DFT results

We ran DFT-HSE06 on Rb2CuInCl6 [R3] and found that its theoretical E<sub>g</sub>^dir is 2.41 eV.

We ran DFT-HSE06 on Cs3ScO3 [C2/m] and found that its theoretical energy band gap is 4.14 eV.

We ran DFT-PBEsol on La2U2O9 [P-3m1] and found that its net spin moment is 0.00 μB per atom.

We ran DFT-HSE06 on CsAg<sub>2</sub>I<sub>3</sub> [P-4m2] and found that its theoretical E<sub>g</sub>^dir is 3.07 eV.

When CsNaPdBi<sub>2</sub> [Cmcm] is calculated with r2SCAN+rVV10, the ρ is 6.84 g/cm³, the signed distance to the hull of all other phases (positive above) is 14 meV atom⁻¹ and the atomization energy per atom is 2.73 eV atom⁻¹.

When KBaMoF<sub>6</sub> [Cmcm] is calculated with DFT-PBE, the largest atom-resolved magnetic moment is 1.60 μ_B, the saturation magnetization is 0.00 T and the energy of the lowest non-ferromagnetic order relative to the ferromagnetic state is -122 meV per magnetic atom.

When NaMgP [P-62m] is calculated with DFT-HSE06, the theoretical energy band gap is 1.00 eV.

When Y<sub>3</sub>RuAl<sub>5</sub> [P-62m] is calculated with DFT-r2SCAN, the theoretical energy band gap is 0.00 eV.